When Mn2CoSn in Imm2 is calculated with r2SCAN with spin–orbit coupling, the magnetic anisotropy energy density is 0.73 MJ/m³ and the anisotropy energy E_ani is 0.092 meV per magnetic atom.
We ran r2SCAN on recoil-free γ-ray resonance absorption by gold-197 in La2Pt4AuSb3 in No. 115 and found that its Mössbauer quadrupole splitting of gold is 1.36 mm/s, its principal component of the electric field gradient at the gold site is 12.9 ×10²¹ V/m² and its (Vxx − Vyy)/Vzz at the Au site is 0.00.
When LiB6C in Amm2 is calculated with HSE06 with spin–orbit coupling, the S (undoped, τ ∝ 1/DOS, 900 K) is -775 μV K⁻¹.
We ran r2SCAN+U shifted to the HSE06 gap on Ba3NiO4 in No. 148 and found that its n(0) is 1.96, its ε∞ is 3.85, its index of refraction at 589 nm is 2.01, its long-wavelength refractive-index anisotropy is 0.048, its birefringence at a wavelength of 589 nm is 0.060 and its νd is 25.